crystal, symmetry, case, measured, functional, remark, result
rhombohedral Co3Ir2Si10, "R-3m, No. 166", -, -, GGA-PBE, -, DOS within ~0.4 eV of EF 0.339 states/eV per atom
HfSSe, -, sheet, -, GGA-PBEsol, -, electron affinity χ 5.03 eV
monoclinic MgSe4Zn3, "Cm, No. 8", -, -, SevenNet-l3i5+D3(BJ) (machine-learned potential), -, heat of formation -0.79 eV atom⁻¹
cubic BaO3W, "Pm-3m, No. 221", -, -, GGA-PBEsol, without LO-TO splitting, maximum zone-center phonon frequency (no LO-TO splitting) 601 cm⁻¹
antifluorite disodium oxide, -, -, "formation enthalpy -99.4 kcal/mol (anti-fluorite, 298 K)", r²SCAN, -, heat of formation -1.35 eV atom⁻¹
monoclinic Sc4Se3Te3, "C2, No. 5", "+3.6% shear, axes [010] and [001]", -, MS2, -, computed minimum direct band gap 1.270 eV
Ba3SrTa2O9, P63/mmc, -, -, HSE06@PBE, -, computed minimum direct band gap 5.690 eV
orthorhombic Fe2Sn, "Cmmm, No. 65", -, -, r2SCAN+rVV10, -, computed energy gap 0.00 eV
cubic BiCuLiRh, "F-43m, No. 216", -, -, GGA-PBEsol, -, lattice parameter a 6.323 Å; crystal density 10.05 g/cm3; average nearest-neighbour interatomic distance 2.738 Å
WVN2, P3m1, -, -, DFT-LDA, -, electronic density of states at the Fermi level N(EF) 0.367 states/eV per atom
tetragonal Ba2O6SnTi, "P4/mmm, No. 123", "+2.4% uniaxial deformation along [001], cell otherwise fixed", -, rigid-ion Morse (force field), -, ΔE vs. the undeformed cell 5.461 meV/atom; uniaxial normal stress (compression negative) 5.218 GPa
Ru2Si, P63/mmc, -, -, r²SCAN, -, DOS within ~0.2 eV of EF 1.250 states/eV per atom
rhombohedral HLiO6V2, "R3, No. 146", lattice fixed to that of LiHNb2O6, -, PET-OMAD-S (machine-learned potential), -, lowest zone-center optical phonon frequency (negative if imaginary) -1453 cm⁻¹
SeTeW, -, "two-dimensional (2D) nanosheet, -1% in-plane biaxial strain", -, Stillinger-Weber (force field), -, ΔE vs. the undeformed cell 2.719 meV/atom; average in-plane stress (tensile positive) -1.315 N/m
monoclinic GeNiPdSi, "Pm, No. 6", uniaxial [100] strain of +1.6%, -, GGA-PBEsol, -, lattice parameter a 5.547 Å; length of lattice vector b 3.354 Å; unit cell dimension c 5.939 Å; crystal density 7.992 g/cm3; average nearest-neighbour interatomic distance 2.358 Å; minimum first-shell distance around Ge 2.391 Å
B1 hafnium mononitride, -, -, -, PW91, -, DOS within ~0.2 eV of EF 0.311 states/eV per atom; average band velocity magnitude at EF 10.71 10⁵ m/s
VWSe2Te2, P3m1, -, -, PBE+D3(BJ), -, heat of formation -0.39 eV atom⁻¹
tetragonal LaNaO6Zr2, "P4/mmm, No. 123", at a pressure of 8 GPa, -, GGA-PBE, -, computed energy gap 3.28 eV
monoclinic MoSeS (molybdenum sulfoselenide), "C2/m, No. 12", "biaxial ε∥ = +1%, (100) plane", -, PBE+D3(BJ), -, atomic volume 18.9 Å³/atom
RbFeF4, Pmmn, -, -, r²SCAN, -, net magnetic moment μ 0.00 Bohr magnetons per atom
L12 triiron aluminide, -, ferromagnetic (111) sheets with alternating magnetization, -, r2SCAN+rVV10, doubtful: it includes the strain energy of another functional's geometry, total energy with respect to the ferromagnetically initialised solution 367.7 meV per Fe atom
3R-copper indium oxide, -, "biaxial ε∥ = +1.5%, (11-20) plane", -, GGA-PBE, doubtful: the gap is so narrow that the bands may be crossed or inverted, computed energy gap 0.05 eV
monoclinic AsFe3P2Rh3, "Pm, No. 6", uniaxial [010] strain of +2.25%, -, GGA-PBE, -, DOS within ~0.2 eV of EF 0.662 states/eV per atom; spin polarization around the Fermi energy -73.89 %; largest local spin magnetic moment μ_spin 2.476 μ_B; ΔE vs. the undeformed cell 1.749 meV/atom; uniaxial normal stress (compression negative) 2.319 GPa
monoclinic InN4Sc2Y, "P2/m, No. 10", -, -, GW (G0W0 from PBE), -, computed energy gap 1.50 eV
orthorhombic LiSbTe2, "Pnnm, No. 58", -, -, GGA-PBEsol, -, configurational energy (P-3m1 ordering taken as zero) 29.94 meV/atom
rhombohedral S4Se3Zn7, "R3m, No. 160", "ordering with R3m symmetry, 14% of pairs unlike", -, GGA-PBE, -, atomic volume 21.5 Å³/atom
HfZrNb4, F-43m, -, -, GGA-PBE, -, atomic volume 20.2 Å³/atom
monoclinic MoNbW2, "P2/m, No. 10", "biaxial ε∥ = +2%, (001) plane", -, GGA-PBE, -, computed energy gap 0.00 eV
cubic Sb2Se3Y4, "P-43m, No. 215", -, -, r²SCAN, -, computed minimum direct band gap 0.210 eV
In2Ga, P-62m, -, -, rSCAN, -, heat of formation 0.07 eV atom⁻¹
triclinic Al2Ge3Li2O12Si, "P1, No. 1", uniaxial [100] strain of -1.6%, -, PBE+D3(BJ), -, computed minimum direct band gap 3.823 eV
hexagonal NbSe4V, "P-6m2, No. 187", -, -, r²SCAN, -, DOS within ~0.2 eV of EF 0.454 states/eV per atom; spin polarization around the Fermi energy 8.39 %; largest local spin magnetic moment μ_spin 1.089 μ_B